{"compound": "W(110) with adsorbed WI2", "method": "rev-vdW-DF2", "remark": "a bond is so stretched that an adsorbate may be little more than its pieces; some starts fell apart, so it may be short-lived", "Bader charge on the adsorbate (net) [e]": -0.88, "work function change upon adsorption at one adsorbate per 1.14 nm² [eV]": -0.81, "maximum harmonic vibrational wavenumber of the adsorbate [cm⁻¹]": 186}
{"compound": "formation of Zn(CH3CH)(C2H5) and H2O from Zn(C2H5)2 and OH via gas-phase abstraction", "method": "ωB97M-V//ωB97X-D3(BJ)", "remark": "this method missed its lab check on activation energies", "298 K activation enthalpy for the doublet channel measured from the separated-reactant asymptote [kJ mol⁻¹]": -50.3}
{"compound": "cubic InAs", "space_group": "F-43m", "system": "Si interstitial (Si_{i}), dopant-favourable growth limit, μ_Si − μ_Si(elemental) = 0 eV", "method": "r²SCAN+rVV10 with HSE06 band edges", "remark": "a lower state may be missing; not checked against measurements", "formation energy in the +3 charge state with the Fermi level at the valence band maximum [eV]": 2.37, "formation energy in the +2 charge state with the Fermi level at the valence band maximum [eV]": 1.82, "formation energy with the Fermi level at midgap [eV]": 2.24}
{"compound": "gas-phase dissociative electron attachment e⁻ + GaCl(NMe2) → GaCl + NMe2⁻", "method": "ωB97M-V//ωB97X-D3(BJ)", "remark": "not checked against measurements", "thermochemical threshold Eth(0 K) [eV]": 0.27}
{"compound": "rutile TiO2", "system": "Zn-on-Ti substitution (Zn_{Ti}), in the q = -2 charge state", "method": "DFT (r2SCAN)", "remark": "such values missed their lab check", "mean initial-state O 1s binding energy shift of 2 atoms at 2.0 Å from the defect centre, relative to the pristine crystal [eV]": 0.00, "mean initial-state O 1s binding energy shift of 4 atoms at 2.1 Å from the defect centre, relative to the pristine crystal [eV]": -0.18, "mean initial-state O 1s binding energy shift of 4 atoms at 3.5 Å from the defect centre, relative to the pristine crystal [eV]": 0.01}
{"compound": "zinc blende SiGe", "system": "C interstitial (C_{i}), an ordered alloy, charge -1, Cs symmetry, local vibrational mode: the highest of 3", "method": "DFT (r2SCAN)", "harmonic isotopic shift Δν relative to ¹²C on ¹³C labeling of the defect's C atom [cm⁻¹]": -33.4}
{"compound": "ZrO2:Ce (Pca2₁, Ce on 18.8% of cation sites)", "system": "all stresses relaxed to zero, one SQS model Zr26Ce6O64, homogeneous (not domain-wall) switching with polar and spacer layers swapped", "method": "DFT (r2SCAN)", "remark": "not checked against measurements", "energy barrier for polarization reversal [meV per formula unit]": 14.2, "relative energy of the reversed state (initial state = 0, dopants not redistributed) [meV per formula unit]": 2.0, "Ps = ΔP/2 along the c axis [μC/cm2]": 41.7}
{"compound": "Mo(110) with 3.6 F per nm² on its terrace", "system": "etch step *MoOF3 + *F → MoOF4(g) (the Mo is an adatom, and takes F from the terrace), 1.12 nm² cell", "method": "rev-vdW-DF2//r²SCAN+rVV10", "remark": "not checked against measurements", "reaction energy, final state the adsorbed product in its most stable form found [eV]": 0.45}